First-principles data

r2SCAN+U gives Fe1 Na1 O8 Ti3 (Cm) a volume of 11 Å³ per atom.